First-principles data

CdPb5O6, freestanding sheet by HSE06 (remark: doubtful) → CBM depth below vacuum 1.93 eV